* Au2Zn3 (#166): HSE06 E_form -0.19 eV/atom